Computed values

* K2Na4Be2O5 [P42/mnm], electrons: HSE06 with spin–orbit coupling S (900 K, doping 1e+18 cm⁻³) -534 μV K⁻¹, S (900 K, doping 1e+19 cm⁻³) -338 μV K⁻¹, S (900 K, doping 1e+20 cm⁻³) -157 μV K⁻¹
* BeZnSe2 [Cm], conduction-band electrons: HSE06 with spin–orbit coupling S (900 K, doping 1e+18 cm⁻³) -632 μV K⁻¹, S (900 K, doping 1e+19 cm⁻³) -435 μV K⁻¹, S (900 K, doping 1e+20 cm⁻³) -245 μV K⁻¹, S (900 K, doping 1e+21 cm⁻³) -91 μV K⁻¹
* Aurivillius-phase strontium bismuth tantalate [Cmc2_1], free holes: r2SCAN with spin–orbit coupling S (900 K, doping 1e+18 cm⁻³) 841 μV K⁻¹, S (900 K, doping 1e+19 cm⁻³) 643 μV K⁻¹, S (900 K, doping 1e+20 cm⁻³) 444 μV K⁻¹, S (900 K, doping 1e+21 cm⁻³) 246 μV K⁻¹
* ZnHgS2 [Pmn2_1], conduction-band electrons: HSE06 with spin–orbit coupling S (900 K, doping 1e+18 cm⁻³) -398 μV K⁻¹, S (900 K, doping 1e+19 cm⁻³) -210 μV K⁻¹, S (900 K, doping 1e+20 cm⁻³) -75 μV K⁻¹
* monoammine yttrium borohydride [Cmc2_1], free holes: HSE06 with spin–orbit coupling S (900 K, doping 1e+18 cm⁻³) 800 μV K⁻¹, S (900 K, doping 1e+19 cm⁻³) 601 μV K⁻¹, S (900 K, doping 1e+20 cm⁻³) 404 μV K⁻¹, S (900 K, doping 1e+21 cm⁻³) 211 μV K⁻¹
* Sn3GeO5 [P2_1], conduction-band electrons: r2SCAN with spin–orbit coupling S (900 K, doping 1e+18 cm⁻³) -698 μV K⁻¹, S (900 K, doping 1e+19 cm⁻³) -500 μV K⁻¹, S (900 K, doping 1e+20 cm⁻³) -305 μV K⁻¹, S (900 K, doping 1e+21 cm⁻³) -136 μV K⁻¹
* marcasite-type osmium ditelluride, conduction-band electrons: HSE06 with spin–orbit coupling S (900 K, doping 1e+18 cm⁻³) -592 μV K⁻¹, S (900 K, doping 1e+19 cm⁻³) -411 μV K⁻¹, S (900 K, doping 1e+20 cm⁻³) -226 μV K⁻¹, S (900 K, doping 1e+21 cm⁻³) -117 μV K⁻¹
* Zn3TeS2 [Cc], conduction-band electrons: HSE06 with spin–orbit coupling S (900 K, doping 1e+18 cm⁻³) -413 μV K⁻¹, S (900 K, doping 1e+19 cm⁻³) -223 μV K⁻¹, S (900 K, doping 1e+20 cm⁻³) -80 μV K⁻¹
* Be2ZnSe3 [Cc], free holes: HSE06 with spin–orbit coupling S (900 K, doping 1e+18 cm⁻³) 662 μV K⁻¹, S (900 K, doping 1e+19 cm⁻³) 464 μV K⁻¹, S (900 K, doping 1e+20 cm⁻³) 273 μV K⁻¹, S (900 K, doping 1e+21 cm⁻³) 119 μV K⁻¹
* DyTlSe2 [R-3m], free holes: r2SCAN with spin–orbit coupling S (900 K, doping 1e+18 cm⁻³) 488 μV K⁻¹, S (900 K, doping 1e+19 cm⁻³) 293 μV K⁻¹, S (900 K, doping 1e+20 cm⁻³) 127 μV K⁻¹
* YSr2SbO6 [P2_1/c], conduction-band electrons: r2SCAN with spin–orbit coupling S (900 K, doping 1e+18 cm⁻³) -625 μV K⁻¹, S (900 K, doping 1e+19 cm⁻³) -429 μV K⁻¹, S (900 K, doping 1e+20 cm⁻³) -252 μV K⁻¹, S (900 K, doping 1e+21 cm⁻³) -115 μV K⁻¹
* stannite CuZn2InS4 [I-42m], holes: r2SCAN with spin–orbit coupling (remark: The undoped crystal's own electrons and holes change the coefficient by 10 μV/K or more up to 10¹⁸ per cm³ at 900 K, and the second set's often at heavier doping and lower temperature too. Those values hang on the gap, and on giving electrons and holes the same relaxation time. r2SCAN usually makes a gap too narrow. HSE06 gives these bands a gap of 2.04 eV) S (900 K, doping 1e+18 cm⁻³) 758 μV K⁻¹, S (900 K, doping 1e+19 cm⁻³) 588 μV K⁻¹, S (900 K, doping 1e+20 cm⁻³) 391 μV K⁻¹, S (900 K, doping 1e+21 cm⁻³) 201 μV K⁻¹